Computed values

Ge [Fd-3m], Tl on Ge's site at the coherent twin boundary on (111), charge -1, relative to its site in the bulk
functional: PBEsol on rescaled r2SCAN geometries (VASP)
remark: not checked against measurements
E$_{site}$ at d = 1.2 Å from the fault center (hexagonal layer): -0.024 eV
E$_{seg}$ (cubic stacking, 2.1 Å from the fault midplane): 0.012 eV

amorphous SiO$_2$ with 4.1×10¹⁴ OH/cm², reaction O-H* + Mo(NtBu)2(NMe2)2 → O-Mo(NtBu)2(NMe2)* + HNMe2 (Mo(NtBu)2(NMe2)2 = bis(tert-butylimido)bis(dimethylamido)molybdenum) at a full inhibitor layer of bis(dimethylamino)dimethylsilane (bound by SiMe2(NMe2)2 + H* → SiC4H12N* + C2H7N; 2.1 per nm²), lateral cell area: 1.45 nm²
functional: ωB97M-V//r2SCAN+rVV10
remark: not checked against measurements; from a constrained structure, not a true saddle; one patch of a glass that a learned potential made; the slab has a lower form
transition-state energy relative to the separated reactants: -0.18 eV
activation energy E$_a$ referenced to the adsorbed state: 0.72 eV

aqueous reaction HF + Si(OH)3(OSi(OH)2(OSi(OH)3)) → Si(OH)4 + Si(OH)3(OSiF(OH)2), un-ionized molecules at 1 M in pure water, without explicit solvation
functional: ωB97M-V/C-PCM//B3LYP-D4
remark: checked against only a few measurements
change in Gibbs energy on reaction at 25 °C: -24.8 kJ/mol

HfO$_2$(001) (monoclinic, fluorinated, bridging F: 7.6 nm⁻²), Hf atom (bonded to 4 Cl, and to O and F of the surface) of intact adsorbed HfCl4, surface coverage 0.95 nm⁻²
functional: r2SCAN on r2SCAN+rVV10 geometries
remark: one of several forms of this termination; the surface is metastable, as it has a lower form
initial-state Bader charge of Hf (no core hole): 2.45 e
Bader charge of Hf with the core hole (hole charge included): 2.49 e
extra electrons in the adsorbate's Bader volumes with the core hole relative to the ground state (overestimate of charge transfer): 0.26